When ZrTiVN in P-6m2 (biaxially strained by -1% in the (0001) plane) is calculated with PBEsol, the volume is 13.8 Å³ per atom.